[r2SCAN meta-GGA] amorphous In-Ga mixed oxide with a molar In-to-Ga ratio of 1:1, Ga atom (bonded to 5 O; 3.76 Å from the defect) at interstitial H (charge +1; as a hydroxyl; nearest metals Ga at 2.4 Å, In at 2.6 Å, In at 2.6 Å, In at 2.9 Å and In at 3.2 Å) (remark: not checked against measurements; a learned potential made the glass; without the cell's charged background, about 0.2 eV higher per unit of positive charge; with the core hole its sign may differ): initial-state Ga 1s core-level binding energy shift relative to the Ga average in the defect-free film = 0.39 eV, initial-state gallium 1s core-electron binding energy minus that of the same atom without the defect = -0.01 eV
[r2SCAN meta-GGA] a-InGaZnO₄ obtained at a quenching rate of 3 K ps⁻¹, Ga atom (bonded to 4 O; 2.86 Å from the defect) at interstitial H (charge -1; as a hydroxyl; nearest metals Ga at 2.3 Å, Ga at 2.5 Å, In at 2.7 Å, In at 2.9 Å and Ga at 2.9 Å) (remark: not checked against measurements; a learned potential made the glass; it may ionize in a larger cell; metals trap two of the electrons, and in HSE06 such forms are almost never as stable as charge +1; includes a lasting rearrangement of the glass; without the cell's charged background, about 0.2 eV higher per unit of positive charge; with the core hole its sign may differ): initial-state Ga 1s core-level binding energy shift relative to the Ga average in the defect-free film = 0.57 eV, initial-state gallium 1s core-electron binding energy minus that of the same atom without the defect = 0.00 eV
[r2SCAN meta-GGA] amorphous 1:1:2 indium-gallium-zinc oxide, Ga atom (bonded to 4 O; 3.16 Å from the defect) at interstitial H (charge +1; as a hydroxyl; nearest metals Ga at 2.4 Å, Zn at 2.5 Å, Ga at 3.2 Å, In at 3.3 Å and In at 3.6 Å) (remark: not checked against measurements; a learned potential made the glass; without the cell's charged background, about 0.2 eV higher per unit of positive charge; with the core hole its sign may differ): initial-state Ga 1s core-level binding energy shift relative to the Ga average in the defect-free film = 0.49 eV, initial-state gallium 1s core-electron binding energy minus that of the same atom without the defect = 0.00 eV
[r2SCAN meta-GGA] a-Ga₂O₃, Ga atom (bonded to 5 O; 3.55 Å from the defect) at an O vacancy (charge 0; the missing O was bonded to 3 Ga; nearest metals Ga at 1.6 Å, Ga at 1.6 Å, Ga at 1.9 Å, Ga at 3.4 Å and Ga at 3.5 Å) (remark: not checked against measurements; a learned potential made the glass; with the core hole its sign may differ): initial-state Ga 1s core-level binding energy shift relative to the Ga average in the defect-free film = 0.30 eV, initial-state gallium 1s core-electron binding energy minus that of the same atom without the defect = 0.24 eV
[r2SCAN meta-GGA] amorphous Ga-Zn mixed oxide with a molar Ga-to-Zn ratio of 1:2, Ga atom (bonded to 4 O; 2.93 Å from the defect) at interstitial H (charge +1; as a hydroxyl; nearest metals Zn at 2.5 Å, Zn at 2.5 Å, Zn at 2.5 Å, Zn at 2.9 Å and Ga at 2.9 Å) (remark: not checked against measurements; a learned potential made the glass; without the cell's charged background, about 0.2 eV higher per unit of positive charge; with the core hole its sign may differ): initial-state Ga 1s core-level binding energy shift relative to the Ga average in the defect-free film = 0.39 eV, initial-state gallium 1s core-electron binding energy minus that of the same atom without the defect = 0.06 eV
[r2SCAN meta-GGA] amorphous Ga-Zn oxide (Ga:Zn = 5:1), Ga atom (bonded to 4 O; to 5 O without the defect; 3.00 Å from the defect) at interstitial H (charge -1; as H on metal; nearest metals Ga at 1.6 Å, Ga at 2.5 Å, Ga at 2.8 Å, Ga at 3.0 Å and Ga at 3.3 Å) (remark: not checked against measurements; a learned potential made the glass; usually not the lowest form at this charge; without the cell's charged background, about 0.2 eV higher per unit of positive charge; with the core hole its sign may differ): initial-state Ga 1s core-level binding energy shift relative to the Ga average in the defect-free film = -0.10 eV, initial-state gallium 1s core-electron binding energy minus that of the same atom without the defect = 0.14 eV
[r2SCAN meta-GGA] amorphous In-Ga mixed oxide with a molar In-to-Ga ratio of 1:2, Ga atom (bonded to 5 O; 2.45 Å from the defect) at interstitial H (charge +1; as a hydroxyl; nearest metals Ga at 2.4 Å, Ga at 2.4 Å, Ga at 2.7 Å, Ga at 2.8 Å and Ga at 3.0 Å) (remark: not checked against measurements; a learned potential made the glass; includes a lasting rearrangement of the glass; without the cell's charged background, about 0.2 eV higher per unit of positive charge; with the core hole its sign may differ): initial-state Ga 1s core-level binding energy shift relative to the Ga average in the defect-free film = -0.28 eV, initial-state gallium 1s core-electron binding energy minus that of the same atom without the defect = 0.18 eV
[r2SCAN meta-GGA] amorphous Ga-Zn mixed oxide with a molar Ga-to-Zn ratio of 2:1, Ga atom (bonded to 5 O; 3.84 Å from the defect) at an O vacancy holding two H (charge +2; as one H on metal and a hydroxyl; the missing O was bonded to 3 Ga; nearest metals Ga at 1.6 Å, Ga at 2.0 Å, Ga at 2.3 Å, Zn at 3.1 Å and Ga at 3.2 Å) (remark: not checked against measurements; a learned potential made the glass; without the cell's charged background, about 0.2 eV higher per unit of positive charge; with the core hole its sign may differ): initial-state Ga 1s core-level binding energy shift relative to the Ga average in the defect-free film = 0.37 eV, initial-state gallium 1s core-electron binding energy minus that of the same atom without the defect = 0.43 eV
[r2SCAN meta-GGA] amorphous 1:4:1 indium-gallium-zinc oxide, Ga atom (bonded to 4 O; 2.95 Å from the defect) at an O vacancy holding one H (charge +1; as H on metal; the missing O was bonded to 3 Ga; nearest metals Ga at 1.8 Å, Ga at 2.3 Å, Ga at 2.8 Å, Ga at 3.0 Å and Ga at 3.1 Å) (remark: not checked against measurements; a learned potential made the glass; without the cell's charged background, about 0.2 eV higher per unit of positive charge; with the core hole its sign may differ): initial-state Ga 1s core-level binding energy shift relative to the Ga average in the defect-free film = 0.42 eV, initial-state gallium 1s core-electron binding energy minus that of the same atom without the defect = 0.27 eV
[r2SCAN meta-GGA] amorphous 1:3:2 indium-gallium-zinc oxide, Ga atom (bonded to 4 O; 3.09 Å from the defect) at an O vacancy holding one H (charge -1; as H on metal; the missing O was bonded to 1 In, 1 Ga and 1 Zn; nearest metals Zn at 1.5 Å, Ga at 1.6 Å, In at 2.4 Å, Ga at 3.1 Å and Zn at 3.3 Å) (remark: not checked against measurements; a learned potential made the glass; the structure isn't a minimum in HSE06; metals trap two of the electrons, and in HSE06 such forms are almost never as stable as charge +1; without the cell's charged background, about 0.2 eV higher per unit of positive charge; with the core hole its sign may differ): initial-state Ga 1s core-level binding energy shift relative to the Ga average in the defect-free film = 0.27 eV, initial-state gallium 1s core-electron binding energy minus that of the same atom without the defect = 0.10 eV
[r2SCAN meta-GGA] amorphous 4:1:1 indium-gallium-zinc oxide, Ga atom (bonded to 4 O; to 5 O without the defect; 2.79 Å from the defect) at an O vacancy (charge +2; the missing O was bonded to 2 In and 2 Ga; nearest metals Ga at 2.2 Å, In at 2.3 Å, In at 2.5 Å, Ga at 2.8 Å and Zn at 3.3 Å) (remark: not checked against measurements; a learned potential made the glass; includes a lasting rearrangement of the glass; without the cell's charged background, about 0.2 eV higher per unit of positive charge; with the core hole its sign may differ): initial-state Ga 1s core-level binding energy shift relative to the Ga average in the defect-free film = 0.30 eV, initial-state gallium 1s core-electron binding energy minus that of the same atom without the defect = 0.05 eV
[r2SCAN meta-GGA] amorphous In-Ga-Zn oxide (In:Ga:Zn = 1:2:1), Ga atom (bonded to 4 O and 1 H; to 4 O without the defect; 2.06 Å from the defect) at an O vacancy holding two H (charge +2; as one H on metal and a hydroxyl; the missing O was bonded to 2 In, 1 Ga and 1 Zn; nearest metals Zn at 2.0 Å, Ga at 2.1 Å, In at 2.5 Å, In at 2.9 Å and Ga at 3.2 Å) (remark: not checked against measurements; a learned potential made the glass; without the cell's charged background, about 0.2 eV higher per unit of positive charge; with the core hole its sign may differ): initial-state Ga 1s core-level binding energy shift relative to the Ga average in the defect-free film = 0.17 eV, initial-state gallium 1s core-electron binding energy minus that of the same atom without the defect = 0.05 eV
[r2SCAN meta-GGA] amorphous 3:1:2 indium-gallium-zinc oxide, Ga atom (neighbours O at 1.82, 1.87 and 1.88 Å; H at 1.56 Å; nearest metal Zn at 2.91 Å; 1.56 Å from the defect) at interstitial H (charge -1; as H on metal; nearest metals Ga at 1.6 Å, Zn at 2.1 Å, In at 3.1 Å, Zn at 3.2 Å and In at 3.3 Å) (remark: not checked against measurements; a learned potential made the glass; usually not the lowest form at this charge; includes a lasting rearrangement of the glass; without the cell's charged background, about 0.2 eV higher per unit of positive charge; with the core hole its sign may differ): initial-state Ga 1s core-level binding energy shift relative to the Ga average in the defect-free film = 0.01 eV, initial-state gallium 1s core-electron binding energy minus that of the same atom without the defect = -0.20 eV
[r2SCAN meta-GGA] amorphous In-Ga-Zn oxide (In:Ga:Zn = 2:1:1), Ga atom (bonded to 5 O; 3.97 Å from the defect) at an O vacancy holding one H (charge -1; as H on metal; the missing O was bonded to 3 In and 1 Zn; nearest metals Ga at 1.6 Å, In at 1.7 Å, In at 2.4 Å, Zn at 3.0 Å and In at 3.6 Å) (remark: not checked against measurements; a learned potential made the glass; metals trap two of the electrons, and in HSE06 such forms are almost never as stable as charge +1; without the cell's charged background, about 0.2 eV higher per unit of positive charge; with the core hole its sign may differ): initial-state Ga 1s core-level binding energy shift relative to the Ga average in the defect-free film = 0.22 eV, initial-state gallium 1s core-electron binding energy minus that of the same atom without the defect = 0.00 eV
[r2SCAN meta-GGA] amorphous In-Ga mixed oxide with a molar In-to-Ga ratio of 3:1, Ga atom (bonded to 4 O; 3.24 Å from the defect) at an O vacancy holding one H (charge +1; as H on metal; the missing O was bonded to 1 In and 2 Ga; nearest metals Ga at 1.8 Å, Ga at 2.2 Å, In at 2.3 Å, In at 3.2 Å and Ga at 3.2 Å) (remark: not checked against measurements; a learned potential made the glass; without the cell's charged background, about 0.2 eV higher per unit of positive charge; with the core hole its sign may differ): initial-state Ga 1s core-level binding energy shift relative to the Ga average in the defect-free film = -0.18 eV, initial-state gallium 1s core-electron binding energy minus that of the same atom without the defect = 0.03 eV
[r2SCAN meta-GGA] amorphous 4:2:3 indium-gallium-zinc oxide, Ga atom (bonded to 4 O; 2.62 Å from the defect) at interstitial H (charge +1; as a hydroxyl; nearest metals Zn at 2.4 Å, Zn at 2.5 Å, Ga at 2.6 Å, In at 2.7 Å and In at 2.8 Å) (remark: not checked against measurements; a learned potential made the glass; without the cell's charged background, about 0.2 eV higher per unit of positive charge; with the core hole its sign may differ): initial-state Ga 1s core-level binding energy shift relative to the Ga average in the defect-free film = -0.12 eV, initial-state gallium 1s core-electron binding energy minus that of the same atom without the defect = 0.15 eV
[r2SCAN meta-GGA] amorphous In-Ga mixed oxide with a molar In-to-Ga ratio of 1:5, Ga atom (bonded to 5 O; 2.61 Å from the defect) at an O vacancy holding two H (charge +2; as one H on metal and a hydroxyl; the missing O was bonded to 3 Ga; nearest metals Ga at 2.0 Å, Ga at 2.2 Å, Ga at 2.6 Å, Ga at 3.2 Å and Ga at 3.4 Å) (remark: not checked against measurements; a learned potential made the glass; without the cell's charged background, about 0.2 eV higher per unit of positive charge; with the core hole its sign may differ): initial-state Ga 1s core-level binding energy shift relative to the Ga average in the defect-free film = -0.06 eV, initial-state gallium 1s core-electron binding energy minus that of the same atom without the defect = 0.08 eV
[r2SCAN meta-GGA] amorphous 2:1:3 indium-gallium-zinc oxide, Ga atom (bonded to 4 O; 3.30 Å from the defect) at interstitial H (charge +1; as a hydroxyl; nearest metals Zn at 2.3 Å, In at 2.3 Å, Zn at 2.4 Å, Ga at 2.7 Å and Zn at 3.0 Å) (remark: not checked against measurements; a learned potential made the glass; without the cell's charged background, about 0.2 eV higher per unit of positive charge; with the core hole its sign may differ): initial-state Ga 1s core-level binding energy shift relative to the Ga average in the defect-free film = 0.28 eV, initial-state gallium 1s core-electron binding energy minus that of the same atom without the defect = 0.09 eV
[r2SCAN meta-GGA] amorphous 2:2:1 indium-gallium-zinc oxide, Ga atom (bonded to 4 O; 3.17 Å from the defect) at interstitial H (charge -1; as H on metal; nearest metals In at 1.8 Å, In at 1.9 Å, Ga at 2.7 Å, Ga at 3.2 Å and In at 3.4 Å) (remark: not checked against measurements; a learned potential made the glass; usually not the lowest form at this charge; without the cell's charged background, about 0.2 eV higher per unit of positive charge; with the core hole its sign may differ): initial-state Ga 1s core-level binding energy shift relative to the Ga average in the defect-free film = -0.33 eV, initial-state gallium 1s core-electron binding energy minus that of the same atom without the defect = -0.13 eV
[r2SCAN meta-GGA] amorphous In-Ga-Zn oxide (In:Ga:Zn = 1:3:6), Ga atom (bonded to 4 O; 3.21 Å from the defect) at interstitial H (charge +1; as a hydroxyl; nearest metals Ga at 2.4 Å, Zn at 2.6 Å, Zn at 2.7 Å, Zn at 2.8 Å and Ga at 3.2 Å) (remark: not checked against measurements; a learned potential made the glass; without the cell's charged background, about 0.2 eV higher per unit of positive charge; with the core hole its sign may differ): initial-state Ga 1s core-level binding energy shift relative to the Ga average in the defect-free film = -0.17 eV, initial-state gallium 1s core-electron binding energy minus that of the same atom without the defect = -0.12 eV